Formula & Space group & System & Theory & Calculated energy band gap [eV] \\
\hline
LiCu & Pm-3m & fixed PdLi cell & PBEsol & 0.00 \\